Simulation summary

formula & case & method & remark & result \\
\hline
amorphous InGaZnO$_4$ generated with a cooling rate of 270 K/ps & O atom (neighbours Ga at 1.92 Å (which has 4 O), Zn at 1.96 Å (4 O), Zn at 2.07 Å (4 O), Zn at 2.08 Å (4 O); 2.9 Å from the defect) at an O vacancy (charge +2; the missing O was bonded to 2 In and 2 Zn; nearest metals In at 2.4 Å, Zn at 2.4 Å, In at 2.4 Å, Zn at 2.5 Å and Zn at 3.2 Å) & HSE06 ΔSCF on r2SCAN geometries & not checked against measurements; a learned potential made the glass; without the cell's charged background, about 0.2 eV higher per unit of positive charge & O 1s core-level binding energy shift relative to the O average in the defect-free film 0.89 eV \\
(101)-oriented α-cristobalite SiO$_2$ with a single-silanol surface concentration of 4.9 × 10¹⁴ cm⁻² & C atom (in C13H17HfO; bonded to H, 2 C and Hf; one of 8 alike) of the adsorbed product of the step O-H* + Hf(MeCp)2Me(OMe) → O-Hf(MeCp)2(OMe)* + CH4, coverage = 0.61/nm2 & r2SCAN+rVV10 & the product may have lower forms & C–H bond length 1.08 Å; interatomic distance between bonded C atoms 1.42 Å; C–Hf bond length 2.53 Å; vertical position with respect to the top non-H surface atom prior to adsorption 3.5 Å \\